Pd diffusion along the coincidence interface of Cu(111) with N-terminated TiN(111), matched at 4:3 surface cells, rotated by 30°, TiN strained by -2.4% and -2.4% by RPBE (remark: the same calculation in r2SCAN missed its lab check; an idealized interface) -> activation energy including any defect formation (along [-101]) 0.91 eV, activation energy including any defect formation (along [1-21]) 0.91 eV, activation energy in the easiest direction minus the bulk's -0.91 eV, activation energy in the easiest direction minus the bulk's, plus the segregation energy -0.94 eV
P diffusion along the coincidence interface of Rh(111) with N-terminated WC-type TaN(0001), matched at 16:13 surface cells, rotated by 13.9°, TaN strained by 1.5% and 1.5% by RPBE (remark: the same calculation in r2SCAN missed its lab check; an idealized interface) -> activation energy including any defect formation (along [-101]) 1.04 eV, activation energy including any defect formation (along [1-21]) 1.04 eV, activation energy in the easiest direction minus the bulk's -0.85 eV, activation energy in the easiest direction minus the bulk's, plus the segregation energy -1.99 eV
H diffusion along the Σ19 (116)[1-10] symmetric tilt grain boundary in bcc Mo by RPBE (remark: the same calculation in r2SCAN missed its lab check) -> activation energy including any defect formation (along [1-10]) 0.15 eV, activation energy including any defect formation (along [33-1]) 1.08 eV, activation energy in the easiest direction minus the bulk's -0.01 eV, activation energy in the easiest direction minus the bulk's, plus the segregation energy -0.91 eV
Cl diffusion along the Σ13 (431)[-111] symmetric tilt grain boundary in fcc Cu by r²SCAN (remark: this method missed its lab check) -> activation energy including any defect formation (along [-111]) 1.24 eV, activation energy including any defect formation (along [2-57]) 1.24 eV
Ru diffusion along the coincidence interface of Cu(111) with two sheets of graphene, 12:13 surface unit cell match, twist angle 16.1°, graphene strain -1.5% and -1.5% by r²SCAN+rVV10 (remark: the same calculation in r2SCAN missed its lab check; an idealized interface) -> activation energy including any defect formation (along [-101]) 1.98 eV, activation energy including any defect formation (along [1-21]) 1.98 eV, activation energy in the easiest direction minus the bulk's -0.54 eV, activation energy in the easiest direction minus the bulk's, plus the segregation energy -0.39 eV
Mo diffusion along the Σ9 (114)[1-10] symmetric tilt grain boundary in bcc W by GGA-PBEsol (remark: the same calculation in r2SCAN missed its lab check) -> activation energy including any defect formation (along [1-10]) 2.67 eV, activation energy including any defect formation (along [22-1]) 3.29 eV, activation energy in the easiest direction minus the bulk's -2.43 eV, activation energy in the easiest direction minus the bulk's, plus the segregation energy -2.58 eV
C diffusion along the coincidence interface of Mo(001) with TiN(001), commensurate 8:9 interface supercell, rotated 45°, TiN strained -0.7%/-0.7% by GGA-PBEsol (remark: the same calculation in r2SCAN missed its lab check; an idealized interface) -> activation energy including any defect formation (along [010]) 2.20 eV, activation energy including any defect formation (along [-100]) 2.20 eV, activation energy in the easiest direction minus the bulk's 0.87 eV, activation energy in the easiest direction minus the bulk's, plus the segregation energy -1.42 eV
B diffusion along the coincidence interface of Rh(111) with N-terminated wurtzite AlN(000-1), matched at 4:3 surface cells, rotated by 30°, AlN strained by -0.1% and -0.1% by r²SCAN (remark: this method missed its lab check; an idealized interface) -> activation energy including any defect formation (along [-101]) 1.45 eV, activation energy including any defect formation (along [1-21]) 1.45 eV, activation energy in the easiest direction minus the bulk's -0.72 eV, activation energy in the easiest direction minus the bulk's, plus the segregation energy -1.12 eV